Computed values

Task: estimate the r²SCAN result for the ZrO₂–crystalline Hf₃AlN₄ interface, interfacial oxygen 4.5 nm⁻² (remark: a learned potential made the glass).
Answer: metal work function after separation from the dielectric 5.359 eV

Q: What does r²SCAN give for the ZrO₂–largely disordered BaRu interface, interfacial oxygen 7 nm⁻² (remark: a learned potential made the glass)?
A: The metal work function after separation from the dielectric is 2.679 eV.

Q: What does r²SCAN give for the ZrO₂–crystalline V₃ZrC₄ interface (remark: a learned potential made the glass)?
A: The metal work function after separation from the dielectric is 3.569 eV and the unrelaxed W_sep is 1.693 J m-2.

Task: estimate the r²SCAN result for crystalline AgHf on amorphous Al2O3 (remark: a learned potential made the glass).
Answer: metal work function after separation from the dielectric 3.828 eV and unrelaxed W_sep 2.689 J m-2

Q: What does r²SCAN give for Ti3Zr on amorphous Al2O3 (remark: a learned potential made the glass)?
A: The metal work function after separation from the dielectric is 3.485 eV and the unrelaxed W_sep is 4.460 J m-2.

Q: What does r²SCAN give for the HfO₂–Sb₃Pt interface (remark: a learned potential made the glass)?
A: The metal work function after separation from the dielectric is 4.490 eV and the unrelaxed W_sep is 0.299 J m-2.

Q: What does r²SCAN give for the Al₂O₃–IrPb interface (remark: a learned potential made the glass)?
A: The metal work function after separation from the dielectric is 3.899 eV and the unrelaxed W_sep is 0.245 J m-2.

Q: What does r²SCAN give for the ZrO₂–largely disordered Be₃Nb interface (remark: a learned potential made the glass)?
A: The metal work function after separation from the dielectric is 4.021 eV and the unrelaxed W_sep is 3.488 J m-2.

Q: What does r²SCAN give for the HfO₂–crystalline CuTa interface, interfacial oxygen 4.5 nm⁻² (remark: a learned potential made the glass)?
A: The metal work function after separation from the dielectric is 5.066 eV and the unrelaxed W_sep is 3.652 J m-2.

Q: What does r²SCAN give for the Al₂O₃–crystalline ZrC interface, interfacial oxygen 7 nm⁻² (remark: a learned potential made the glass)?
A: The metal work function after separation from the dielectric is 4.703 eV.

Task: estimate the r²SCAN result for the ZrO₂–Cd₃Ru interface (remark: a learned potential made the glass).
Answer: metal work function after separation from the dielectric 3.833 eV and unrelaxed W_sep 0.572 J m-2

Q: What does r²SCAN give for largely disordered HfLu on amorphous HfO2 with 7 O/nm² between them (remark: a learned potential made the glass)?
A: The metal work function after separation from the dielectric is 3.237 eV.